{"compound": "CW", "space_group": "P-6m2", "system": "solute Cr atoms, chemical potentials bounded by the elemental phases or spontaneous vacancy formation, competing compounds not considered", "method": "optB86b-vdW on r2SCAN geometries", "remark": "the same calculation in r2SCAN missed its lab check", "activation energy for W-vacancy-mediated diffusion at equilibrium under W-rich conditions, referenced to the most stable site [eV]": 10.30, "equilibrium activation energy for diffusion by the W vacancy mechanism, relative to its most stable site (C-rich limit) [eV]": 9.81}
{"compound": "W2C", "space_group": "P-31m", "system": "dissolved K, rich limits set by the pure elements or spontaneous vacancies, ignoring other compounds", "method": "DFT-r2SCAN", "remark": "this method missed its lab check", "activation energy for W-vacancy-mediated diffusion at equilibrium under W-rich conditions, referenced to the most stable site [eV]": 4.02, "equilibrium activation energy for diffusion by the W vacancy mechanism, relative to its most stable site (C-rich limit) [eV]": 3.98}